First-principles data

When an In atom (bonded to 6 O at 2.16 to 2.29 Å; 1.8 Å into the amorphous In3GaZn2O8 from the interface) in a stack of amorphous HfO₂ film on amorphous In₃GaZn₂O₈ is calculated with r2SCAN ΔSCF on HSE06 geometries (remark: atoms' shifts narrowly missed their lab check; one small model of the interface), the In 3d binding energy shift relative to the average inside the amorphous In₃GaZn₂O₈ is 0.30 eV.
When an In atom (neighbours O at 2.12, 2.16, 2.19 and 2.32 Å; H at 1.82 Å; nearest metal Zn at 3.06 Å; 1.82 Å from the defect) at an O vacancy holding one H (charge +1; as H on metal; the missing O was bonded to 3 In; nearest metals In at 2.1 Å, In at 2.2 Å, In at 2.9 Å, In at 3.5 Å and Zn at 3.6 Å) in amorphous InZnO_x (In/Zn = 1/5) is calculated with HSE06 ΔSCF on r2SCAN geometries (remark: not checked against measurements; a learned potential made the glass; without the cell's charged background, about 0.2 eV higher per unit of positive charge), the ΔEB(In 3d) with respect to the pristine-film In average is 0.31 eV.